{"formula": "the gas-phase reaction As(NMe2)3 → AsH(NMe2)2 + MeN=CH2", "xc": "PBE0-D3(BJ)", "transition-state imaginary wavenumber (magnitude) [cm-1]": 543, "C···H separation in the TS structure for the bond undergoing scission [angstrom]": 2.141, "As···N separation in the TS structure for the bond undergoing scission [angstrom]": 2.079, "TS As-H bond distance (bond being made) [angstrom]": 1.865}
{"formula": "NiCaN", "sg": "P4_2/mmc, #131", "case": "(001)-oriented single crystal, current direction [100], completely diffuse boundary scattering at the surfaces", "xc": "r²SCAN + a Boltzmann size-effect model", "remark": "not checked against measurements; its bulk resistivity comes from a calculation that missed its lab check", "square-wire resistivity at 295 K and 5 nm linewidth [μΩ-cm]": 6.79, "square-wire resistivity at 295 K and 10 nm linewidth [μΩ-cm]": 4.77, "square-wire resistivity at 295 K and 20 nm linewidth [μΩ-cm]": 3.73}
{"formula": "gaseous Ge(OH)(OtBu)⁺", "case": "doublet, cation of: (tert-butoxo)(hydroxo)germanium", "xc": "ωB97X-D3(BJ)", "shortest Ge–O bond length (central atom to ligand) [angstrom]": 1.716, "longest Ge(center)–O(ligand) distance [angstrom]": 1.724, "oxygen–germanium–oxygen angle [°]": 109}
{"formula": "CHCHCHCHCH on Cu(111)", "xc": "rev-vdW-DF2", "d_min(C–Cu), adsorbate C to surface Cu [angstrom]": 1.98, "d_min(H–Cu), adsorbate H to surface Cu [angstrom]": 1.84, "longest C–C bond in the adsorbed species [angstrom]": 1.44}
{"formula": "bare NiAl(110)", "case": "surface Al atom (bonded to 6 Ni and 2 Al, and to F of the adsorbate; 0.3 Å above the adsorbate-free surface's top heavy atom) beside reacted hexafluorobutadiene (split into 2 × F (on Al) and C4F4 (on Al and Ni)), coverage 1.08 per nm²", "xc": "PBEsol ΔSCF on r²SCAN+rVV10 geometries", "remark": "its lab check passed, but had no case like this; other products may be lower", "Al 2p3/2 binding energy shift relative to the substrate peak [eV]": 0.16}
{"formula": "bare alpha-Al2O3 (0001)", "case": "C atom (bonded to 3 H and Si; C-Si 1.86 Å) of intact adsorbed SiMe3(OMe), θ = 0.73 nm⁻²", "xc": "r²SCAN+rVV10", "remark": "at best metastable, as a reacted form is lower", "internuclear distance of the carbon-hydrogen bond [angstrom]": 1.09, "height h above the top non-H atom of the adsorbate-free slab [angstrom]": 5.0}
{"formula": "bulk diffusion of Se in fcc Ag", "xc": "RPBE", "remark": "the same calculation in r2SCAN missed its lab check", "activation energy for diffusion (including any defect formation energy) [eV]": 0.97}
{"formula": "gas-phase dissociative ionization e⁻ + PH2Et → PH2⁺ + C2H5 + 2 e⁻", "xc": "B2GP-PLYP-D3(BJ)//ωB97X-D3(BJ)", "remark": "not checked against measurements", "thermochemical reaction threshold ΔE(0 K) [eV]": 12.64}
{"formula": "bare Ru(0001) slab", "case": "S atom (bonded to 2 H, and to 2 Ru of the surface) of intact adsorbed H2S, θ = 0.99 nm⁻²", "xc": "r²SCAN on r²SCAN+rVV10 geometries", "remark": "at best metastable, as a reacted form is lower", "Bader charge on S in the ground state [e]": -0.01, "Bader atomic charge q(S) in the core-hole final state, hole charge counted [e]": -0.26, "ΔN_Bader of the adsorbate (core-hole state minus ground state, overestimates charge transfer)": 0.82}
{"formula": "cyclo[CH2CH2CH2CH2CH2] adsorbate on the Al-terminated (100) surface of RuAl", "xc": "detailed balance with unit sticking on optB88-vdW//rev-vdW-DF2", "remark": "the same calculation in rev-vdW-DF2 missed its lab check on binding energies", "log10 of the desorption rate constant in s⁻¹ at 200 °C": 10.8, "log10 of the desorption rate constant in s⁻¹ at 300 °C": 11.6, "log10 of the desorption rate constant in s⁻¹ at 400 °C": 12.1}
{"formula": "a free-standing (-101) film of 8 cation layers cut from monoclinic (P21/c) Hf0.5Zr0.5O2", "case": "Hf and Zr in alternate planes, with 3 HCl taken up on each face per 35 Å² cell", "xc": "PBEsol on r²SCAN+rVV10 geometries", "remark": "not checked against measurements; sensitive to the arrangement of H", "magnitude of the vacuum-level offset between the two faces [eV]": 0.01}
{"formula": "amorphous 1:4:1 indium-gallium-zinc oxide", "case": "In atom (bonded to 5 O; to 6 O without the defect; 2.46 Å from the defect) at an O vacancy holding two H (charge 0; as two H on metals; the missing O was bonded to 1 In and 2 Ga; nearest metals Ga at 2.1 Å, Ga at 2.4 Å, In at 2.5 Å, Ga at 2.9 Å and Ga at 3.3 Å)", "xc": "DFT (r2SCAN)", "remark": "such values missed their lab check, which had only other elements; a learned potential made the glass", "¹¹⁵In quadrupole coupling C_Q (eQV_zz/h) [MHz]": 268, "ηQ": 0.42}